Calculated properties

## short-circuited TiN(111)/wz-AlN(0001)/TiN(111) heterostructure with each electrode terminated by its Ti plane, 8 cation planes thick, rock-salt TiN strained to fit the film, abrupt single-domain model, with 1/3 N removed for each outermost cation at its top interface, polarized toward the top interface, at the interface that the polarization points toward
r2SCAN+rVV10 results
remark: not checked against measurements; the film reconstructed here
areal density of contacts from the film's Al to the electrode's Ti: 36.0 per nm²
shortest length of contacts from the film's Al to the electrode's Ti: 2.82 Å
mean length of contacts from the film's Al to the electrode's Ti: 2.85 Å